Within r2SCAN+D3(BJ)-ATM, V₄C₂PS [No. 187] is found to have a density of states within about 0.4 eV of the Fermi level of 0.571 states/eV per atom.

Within r²SCAN, a (100) thin film of MgLaY (about 8 Å thick) is found to have a work function of 2.9 eV.

Within SevenNet-0 (machine-learned potential), VIr2TeSe5 [Cm] is found to have a volume of 21 Å³ per atom.

Within HSE12s, a PbHfO₃(112̄0) slab [No. 148] (5.6 Å film) is found to have an electron affinity of 2.1 eV.

Ta4W3Ir [Pmmm] was studied in HSE, where its energy of formation equals -0.3 eV per atom.

MnSi₂ [No. 139] was studied in MS0, where its computed band gap equals 0.0 eV.

Within PET-OMat-S (machine-learned potential), the point defect Zr_Sc in YSc₂N₃ [No. 164] (1 in 8) is found to have a substitution energy of -0.4 eV.

The point defect Au_Cu (site 3 of 3) in Sr₅Cu₃ [No. 69] (1 in 12) was studied in GGA-PBEsol, where its density of states within about 0.4 eV of the Fermi level equals 0.678 states/eV per atom.

a Ti₄O₅(0 0 1) slab [No. 87] (4.1 Å film) was studied in r²SCAN, where its surface energy equals 1.0 J/m².

Within r²SCAN, Cs₂WOCl₅ [No. 107] is found to have a volume of 30 Å³ per atom.

The (001) surface of NiTi2O5 [Cmcm] (9.8 Å film) was studied in EV93, where its ionization potential equals 4.3 eV.

Within GGA-PBEsol, HfOsAs [No. 157] is found to have a lattice constant a of 6.509 Å and a lattice constant c of 3.930 Å.

Within r²SCAN, Ni₂Pd₃AuZn₆ [No. 107] is found to have a bulk modulus of 158 GPa.

Within PBEsol+DMFT, IrRhZnAl [P-43m] is found to have a largest lasting moment of a d shell in the paramagnet of 0.043 μB, a largest instantaneous moment of a d shell of 1.104 μB and a mass enhancement of the quasiparticles of 1.045.

a PuCl₃(0001) slab [No. 176] (6.2 Å film) was studied in MVS (remark: doubtful), where its work function equals 4.7 eV.

Within LDA, BeZn₃S₄ [No. 121] is found to have a computed widest gap near the Fermi level of 2.559 eV and a computed gap between filled and empty levels of 2.559 eV.